Calculated properties

| crystal | symmetry | system | theory | remark | surface energy [J/m²] |
|---|---|---|---|---|---|
| (11-20)-oriented RhMg2Sr surface | R3m | 9.2 Å film | HISS | doubtful: it includes the strain energy of another functional's geometry | 0.73 |
| (0001)-oriented AlAu surface | P63/mcm | 9.5 Å film | optB88-vdW | doubtful: it includes the strain energy of another functional's geometry | 1.00 |
| KTlCu2Cl4 | I222 | (010) surface, 14.7 Å film | PET-OMat-S (machine-learned potential) | - | 0.12 |
| (0001)-oriented GaZn2Rh surface | P63/mmc | 11.9 Å film | r2SCAN+D3(BJ) | - | 1.48 |
| (110)-oriented SnIn8 surface | I4/mmm | 6.8 Å film | PET-OMAD-S (machine-learned potential) | - | 0.40 |
| (110)-oriented Sr2OTe surface | Cmcm | 12.2 Å film | SevenNet-0+D3(BJ) (machine-learned potential) | - | 0.71 |
| MnAu3 | P63/mmc | (0001) surface, 11.7 Å film | rev-vdW-DF2 | not the ground state; doubtful: it includes the strain energy of another functional's geometry | 1.14 |
| (110)-oriented GaFeRuHf surface | F-43m | 8.6 Å film | HSE06 | doubtful: it includes the strain energy of another functional's geometry | 1.16 |
| CsBr3 (caesium tribromide) | Pnma | (001) slab, 14.3 Å film | r2SCAN+SOC | doubtful: it includes the strain energy of another functional's geometry | 0.10 |
| CaRhGeSi2 | I4mm | (100) surface, 8.3 Å film | WC | doubtful: it includes the strain energy of another functional's geometry | 1.11 |
| (110)-oriented NbTa2TiC4 surface | P4mm | 4.4 Å film | HSEsol | doubtful: it includes the strain energy of another functional's geometry | 2.11 |
| (101)-oriented ZnPt5Rh4 surface | P4/mmm | 5.4 Å film | PBEsol | - | 2.26 |
| (10-10)-oriented Ca3STe2 surface | P63/mmc | 3.7 Å film | PBEsol+D3(BJ) | - | 1.05 |
| Rb3LuF6 | C2/m | (010) surface, 6.6 Å film | HISS | doubtful: it includes the strain energy of another functional's geometry | 0.24 |
| (110)-oriented Mg4Sr surface | I4/m | 10.2 Å film | PBEsol | - | 0.69 |
| (010)-oriented Zn2SeTe surface | Cm | 10.4 Å film | HSE06 | - | 0.29 |